| formula | symmetry | system | theory | remark | result |
|---|---|---|---|---|---|
| beta-Si<sub>3</sub>N<sub>4</sub> | P6<sub>3</sub>/m, hexagonal | Al substitutional on Si adjacent to a vacancy on the N sublattice, N site with 3 Si ligands, mean bond length 1.73 Å, net spin moment 0 μB when the charge is 0 and 1 μB when it is -1 | r2SCAN | such barriers missed their lab check, and real ones can be far lower | Marcus barrier for conduction-band electron capture by the 0 charge state 0.26 eV; classical hole capture barrier at charge -1 from the configuration coordinate diagram 1.36 eV; nonradiative hole capture barrier in the Marcus approximation, charge state -1 before capture 0.83 eV |
| 4H-SiC | P6<sub>3</sub>mc, hexagonal | Mg substitutional on Si adjacent to a vacancy on the Si sublattice, Si(k) and Si(k) sites, total magnetization 0 μ_B (q = 0) and 1 μ_B (q = -1), metastable structure at q = 0 | HISS | the same atoms are lower as another defect; may be a broken-symmetry spin state; such barriers missed their lab check, and real ones can be far lower | nonradiative hole capture barrier in the Marcus approximation, charge state -1 before capture 0.09 eV |
| bixbyite In<sub>2</sub>O<sub>3</sub> | - | Mo substitutional on In adjacent to a vacancy on the In sublattice, In sites: CN = 6 to O, d<sub>avg</sub> = 2.19 Å, and CN = 6 to O, d<sub>avg</sub> = 2.19 Å, M = 1 μB (q = +3), 0 μB (q = +2) | DD-r²SCAN | one charge is never the lowest (negative U); the host also self-traps holes; such barriers missed their lab check, and real ones can be far lower | nonradiative hole capture barrier in the Marcus approximation, charge state +2 before capture 0.02 eV |
| alpha-quartz SiO2 | P3221 | P on Si's site next to P on Si's site, net spin 1 μB at charge +1 and 0 μB at charge 0 | r2SCAN | one charge is never the lowest (negative U); one vibration describes it poorly; such barriers missed their lab check, and real ones can be far lower | Marcus barrier for conduction-band electron capture by the +1 charge state 0.32 eV; classical hole capture barrier at charge 0 from the configuration coordinate diagram 0.21 eV; nonradiative hole capture barrier in the Marcus approximation, charge state 0 before capture 0.07 eV |
| diamond cubic Si | Fd-3m, cubic | substitutional Zn adjacent to the Cu interstitial, μ<sub>tot</sub>(q = 0) = 1 μB, μ<sub>tot</sub>(q = -1) = 0 μB | r2SCAN | such barriers missed their lab check, and real ones can be far lower | Marcus barrier for conduction-band electron capture by the 0 charge state 1.59 eV |
| monoclinic HfO<sub>2</sub> | - | Al substitutional on Hf adjacent to an Al substitutional on Hf, M<sub>tot</sub> = 1 μ_B at q = -1, M<sub>tot</sub> = 0 μ_B at q = -2, metastable state at q = -2 | HSE06 | one charge is never the lowest (negative U); one vibration describes it poorly; from an extrapolated curve; such barriers missed their lab check, and real ones can be far lower | Marcus barrier for conduction-band electron capture by the -1 charge state 1.33 eV |